Calculated properties

1. rhombohedral KAuI2 (potassium gold iodide) in R-3m: r2SCAN shifted to the HSE06 gap with spin–orbit coupling ordinary index no at 589 nm (E ⊥ c) 1.66, refractive index along the c axis at 589 nm 2.01
2. Ca3Zn8Al3 in Immm: DFT-r2SCAN spectral width of the indefinite-permittivity range 0.00 eV, mean imaginary part of the interband dielectric function from 800 to 2500 nm 55